The removal of one surface atom as TiF(g) on initially bare TiN(100) after substitution of 8.4 N per nm², each by 3 F (periodic surface cell, 0.71 nm² in area) was studied in RPBE//r2SCAN+rVV10 (remark: not checked against measurements; a rebuilt layer, which a real surface needn't reach; an upper bound), where its removal energy (at the easiest site found, with any ligands taken from the surface) equals 3.72 eV. Within HSE06 hybrid DFT, a pair made of carbon at an interstitial site and nitrogen at an interstitial site in Si-I (most favourable atomic arrangement for each defect charge) is found to have a change in formation energy at a hydrostatic volume change of -1.5% (charge -1, Fermi level at the valence band top) of 144 meV, a change in formation energy at a hydrostatic volume change of +1.5% (charge -1, Fermi level at the valence band top) of -140 meV, a change in formation energy at -2% biaxial strain in the (001) plane in the most favourable orientation (charge -1, Fermi level at the valence band top) of -279 meV, a change in formation energy at +2% biaxial strain in the (001) plane in the most favourable orientation (charge -1, Fermi level at the valence band top) of -617 meV, a change in formation energy at -1% strain under uniaxial stress along [110] in the most favourable orientation (charge -1, Fermi level at the valence band top) of -127 meV and a change in formation energy at +1% strain under uniaxial stress along [110] in the most favourable orientation (charge -1, Fermi level at the valence band top) of -216 meV. Within r2SCAN meta-GGA, titanium at an interstitial site in WO3 (P2_1/c, No. 14) is found to have a Bader charge of the Ti atom (defect charge +4) of 2.35 e. Within optB88-vdW//r2SCAN+rVV10, the reaction [C5H7O2]* + Ti(NMe2)4 → NMe2* + [C5H7O2]Ti(NMe2)3 (Ti(NMe2)4 = tetrakis(dimethylamido)titanium) at a full inhibitor layer of acetylacetone (enol) (bound by Hacac + NH2* → C5H7O2* + NH3; 3.4 per nm²), less one molecule per cell, on NH2/NH-terminated amorphous Si3N4 (4.3 NH2/nm², 4.3 NH/nm²) (1.16 nm² of surface per supercell) (remark: not checked against measurements; from a constrained structure, not a true saddle; its edge-sharing tetrahedra may be unusually reactive; one patch of a glass that a learned potential made; the slab has a lower form) is found to have a transition-state energy (relative to the separated reactants) of 2.98 eV and an activation barrier (from the adsorbed state) of 3.77 eV. SiH3Cl adsorbed on Si-terminated Mo5Si3(110) was studied in detailed balance with unit sticking on RPBE//rev-vdW-DF2 (remark: the same calculation in rev-vdW-DF2 missed its lab check on binding energies), where its log10 of the desorption rate constant in s⁻¹ (200 °C) equals 10.9, its log10 of the desorption rate constant in s⁻¹ (300 °C) equals 11.8 and its log10 of the desorption rate constant in s⁻¹ (400 °C) equals 12.4. Within r2SCAN+rVV10, Si0.5Ge0.5(100)-(2×1), one H per dimer atom, with 4.9 H per nm² then replaced by Br (periodic surface cell, 1.23 nm² in area) (remark: one random arrangement of the alloy) is found to have a mean Bader charge before the modification (surface Si bonded to 1 Br of the added atoms) of 0.86 e, a mean Bader charge after the modification (surface Si bonded to 1 Br of the added atoms) of 0.79 e, a mean length of the intact back bonds to Ge, Si before the modification (surface Si bonded to 1 Br of the added atoms) of 2.398 Å and a mean length of the intact back bonds to Ge, Si after the modification (surface Si bonded to 1 Br of the added atoms) of 2.400 Å. A pair made of aluminum replacing gallium and an oxygen vacancy in InGaZnO4 (P2/m, No. 10) (cation-ordered model, O sublattice site surrounded by 2 Ga + 2 Zn at 1.99 Å on average, spin moment 1 μB at charge +1 and 0 μB at charge 0, higher-energy local minimum at charge +1) was studied in HSE06 hybrid DFT (remark: one charge is never the lowest (negative U); the pair isn't bound at some charges; such barriers missed their lab check, and real ones can be far lower), where its classical capture barrier from the configuration-coordinate curves (electron capture at charge +1) equals 0.02 eV, its Marcus capture barrier (electron capture at charge +1) equals 0.02 eV, its classical capture barrier from the configuration-coordinate curves (hole capture at charge 0) equals 0.19 eV and its Marcus capture barrier (hole capture at charge 0) equals 0.21 eV. The reaction [C5H7O2]* + MoCl5 → Cl* + [C5H7O2]MoCl4* at a full inhibitor layer of acetylacetone (enol) (bound by Hacac + OH* → C5H7O2* + H2O; 3.1 per nm²), less one molecule per cell, on amorphous Ta2O5 with 4.7×10¹⁴ OH/cm² (1.27 nm² supercell, gas pressure 10 Pa) was studied in transition-state theory on optB88-vdW//r2SCAN+rVV10 (remark: not checked against measurements; in the adsorbed product the ligand only bridges to the surface; one patch of a glass that a learned potential made; the product can fall back, so it assumes a further step that takes 1 s; the slab has a lower form; with estimated vibrations), where its log10 of the net rate per site in s⁻¹, ignoring competing reactions (250 °C) equals -5.6, its log10 of the net rate per site in s⁻¹, ignoring competing reactions (400 °C) equals -6.1 and its log10 of the net rate per site in s⁻¹, ignoring competing reactions (550 °C) equals -7.3. Within HSE06 ΔSCF on r2SCAN+rVV10 geometries, an N atom (bonded to H and 2 C) of gaseous diisopropylamine (HNiPr2) (in the isolated-molecule limit) is found to have a core-level N 1s binding energy (from the vacuum level, calibrated to one measured line) of 404.14 eV and a core-level N 1s binding-energy shift (relative to N bonded to 3 H in gaseous NH3) of -1.38 eV. Within r2SCAN-D4//rev-vdW-DF2, the formation of gas-phase Ga2I6 from crystalline Ga2I6 (molecular crystal, space group P21/c, Z = 2 in the primitive cell) (remark: the same calculation in rev-vdW-DF2 missed its lab check on differences between like compounds) is found to have a static sublimation energy (no vibrations) of 103.6 kJ/mol, a sublimation enthalpy at 298 K of 98.7 kJ/mol and a D4 dispersion part of the static sublimation energy of 68.9 kJ/mol. Within r2SCAN + transition-state theory, amorphous gallium zinc oxide (Ga:Zn = 5:1 in atomic ratio) with interstitial hydrogen (average of all samples) (remark: a learned potential made the glass; the activation energy is too high, to judge by measurements) is found to have an activation energy of the defect's diffusivity (charge +1, 100 to 400 °C) of 1.28 eV. Within r2SCAN meta-GGA, O vacancy decorated with 2 F atoms near the amorphous SiO2/amorphous InGaZnO4 interface (0.3 Å into the a-SiO2 from interface 1) (remark: one site in one model; a nearby site is lower; a lower state of another sort isn't counted; not checked against measurements) is found to have a passivation reaction energy (negative if exothermic) exchanging atoms with F2 molecules (Fermi level at mid-gap of amorphous InGaZnO4) of -6.52 eV and a passivation reaction energy (negative if exothermic) from 2 HF, releasing H2 (Fermi level at mid-gap of amorphous InGaZnO4) of -0.88 eV. Within optB88-vdW//rev-vdW-DF2, the reaction Ti(N(CH3)2)3* → Ti(N(CH3)2)2* + N(CH3)2* on Al-terminated γ-TiAl(110) (remark: the same calculation in rev-vdW-DF2 missed its lab check; the program warned about an electronic state) is found to have an activation barrier from the adsorbed reactant of 1.03 eV. Within r2SCAN ΔSCF on r2SCAN+rVV10 geometries, an N atom (bonded to N, and to 3 Mo of the surface) of intact adsorbed N2O on clean Mo(110) surface (adsorption density 0.89 nm⁻²) (remark: not checked against measurements; at best metastable, as a reacted form is lower) is found to have a core-level N 1s binding-energy shift (relative to N bonded to N in gaseous N2O, after adding the adsorbate-free surface's work function) of -6.05 eV, an initial-state part of the N 1s shift (relative to N bonded to N in gaseous N2O, after adding the adsorbate-free surface's work function) of -0.54 eV and a final-state (screening) part of the N 1s shift (relative to N bonded to N in gaseous N2O, after adding the adsorbate-free surface's work function) of -5.51 eV. Within HISS, O vacancy near the amorphous Al2O3/amorphous SiO2 interface (0.6 Å into the a-Al2O3 from interface 1) (remark: one site in one model; shallow levels aren't counted; a lower structure may be missing) is found to have a stable charge with the Fermi level at the VBM of amorphous Al2O3 of 2 e and a stable charge with the Fermi level at the CBM of amorphous Al2O3 of 0.00 e. H-doped InGaZnO4 (R3m, 2.78% of O sites substituted, 1.4×10²¹ cm⁻³) (crystal with Ga and Zn in separate layers, periodic array of neutral dopants, site beside 1 Ga and 3 Zn, at the undoped r2SCAN lattice, site symmetry m, no spin-orbit coupling) was studied in TASK on r2SCAN geometries (remark: not checked against measurements), where its number of free electrons per dopant equals 1.